First-principles data

| compound | space group | system | functional | lattice contribution to the thermal conductivity parallel to a [W m⁻¹ K⁻¹] | lattice contribution to the b-axis thermal conductivity [W m⁻¹ K⁻¹] | phonon thermal conductivity parallel to c [W m⁻¹ K⁻¹] |
|---|---|---|---|---|---|---|
| orthorhombic Ca3BiTe | Cmce | at 600 K | r²SCAN+rVV10 | 0.50 | 0.76 | 0.71 |